When NbAg7 (Fm-3m) is calculated with DFT (LDA) (remark: doubtful: it includes the strain energy of another functional's geometry), the heat of formation is 0.33 eV/atom.
We ran DFT (r2SCAN) on TlIBr6 (R-3m) (remark: doubtful) and found that its harmonic mean of the directional hole effective masses is 1.346 mₑ.
We ran G0W0+BSE on β-quartz SiO2 (uniaxial [0001] strain of +2.4%) and found that its binding energy of the first direct exciton is 1.141 eV and its refractive index n at 589 nm with electron-hole interaction is 1.525. Experiment gives unstrained SiO2 (high (β) quartz, P6222) a refractive index of 1.54 (at 589 nm, mean over directions, high-temperature form). Experiment gives unstrained SiO2 (α-quartz, P3121) an exciton binding energy of 0.6 eV (single crystal, approximate, absorption edge minus first exciton peak).
When LiLuRhSb (F-43m) is calculated with DFT (PBEsol), the electron effective mass is 0.35 mₑ.
We ran rVV10 on C6H11NO2 (Pna2_1) (at p = 8 GPa) and found that its average volume per atom is 6.4 Å3/atom.
We ran hybrid DFT (HSE06) on L12 ScIr3 (Pm-3m) and found that its average volume per atom is 14.9 Å3/atom.
When Zn2Hg3S2Te3 (Imm2) (at p = 6 GPa) is calculated with DFT (r2SCAN), the average volume per atom is 22.0 Å3/atom.
We ran DD-RSH-CAM on Cs4Ge2Cl4IBr3 (Amm2) (remark: doubtful) and found that its k (193 nm) is 0.785.